Calculated properties

Compound	Space group	System	Method	Remark	Result
Cs2TeO2F4	I4/mmm	-	GGA-PBEsol	-	calculated smallest valence-to-conduction band gap at the same k-point 3.294 eV
InBi3STe5	Cm	-	r²SCAN+rVV10	-	mean bond length between the Bi site and its 6 nearest neighbours 3.093 Å
BePb5S4Te2	P3m1	-	PET-MAD-S 1.6 (machine-learned potential)	-	average volume per atom 34.3 Å³/atom
UNi4Al	F-43m	biaxial ε∥ = +3%, (001) plane	r²SCAN	without LO-TO splitting	ω_max(Γ) 361 1/cm
CoRh3Cu4Al8	Imm2	biaxial ε∥ = -0.75%, (001) plane	PET-OMat-S (machine-learned potential)	-	average volume per atom 13.1 Å³/atom
La2ZnPtO6	R-3	-	MACE-MPA-0 (machine-learned potential)	-	lowest q = 0 optical phonon frequency ν_opt (minus sign if imaginary) 24.73 1/cm
B2 CoGa	Pm-3m	+0.75% biaxial strain in the (111) plane	WC	-	calculated band gap 0.00 eV
HfZrSiO6	I4mm	on the lattice of HfZrTiO6	r²SCAN	doubtful	harmonic average of the effective mass of holes over crystal directions 1.053 m0
COS	R3m	under an applied pressure of 6 GPa	DD-r²SCANH	-	calculated band gap 6.70 eV
UAuSb2	P4/nmm	-	HSE	not the ground state	average volume per atom 24.8 Å³/atom
HfRh4In2Si	P4/mmm	-	GGA-PBEsol	without LO-TO splitting	ω_max(Γ) 247 1/cm
BaCaTi2O6	Pmm2	+1.2% biaxial strain in the (100) plane	evGW@r²SCAN	-	calculated band gap 5.23 eV
Ne	Fm-3m	at 4 GPa	r²SCAN+rVV10	-	average volume per atom 12.1 Å³/atom
NbTiMoS6	P3m1	+2% equibiaxial strain in (0001), other strain components zero	rVV10	-	E_strained − E_unstrained 10.65 meV atom⁻¹; mean in-plane stress (negative in compression) 4.254 GPa
Ca4N2ClI	R-3m	-	PET-OMat-S+D3(BJ) (machine-learned potential)	without LO-TO splitting	ω_max(Γ) 489 1/cm
Li3NbS2Se2	Cmm2	biaxial ε∥ = -1.6%, (100) plane	GGA-PBEsol	doubtful	harmonic average of the effective mass of holes over crystal directions 1.749 m0